r2SCAN+rVV10 run on NdSe(100) [Fm-3m] on top of AgAlSe2(101) [I-42d] (remark: this method failed a lab check: work of separation) finished: ideal work of separation (W_sep) = 1.02 J/m²
r2SCAN+rVV10 run on K(110) [Im-3m] on top of HfPdSn(110) [F-43m] (remark: this method failed a lab check: work of separation) finished: ideal work of separation (W_sep) = 1.10 J/m²